1. adsorbate-free Al(111), surface Al atom (bonded to 9 Al, and to O of the adsorbate; 0.3 Å above the adsorbate-free surface's top heavy atom) beside intact adsorbed MeOH, at a coverage of 0.91/nm²: r2SCAN+rVV10 shortest Al–Al bond length 2.81 angstrom, maximum Al–Al bond length 3.00 angstrom, Al–O bond length to the adsorbate 2.05 angstrom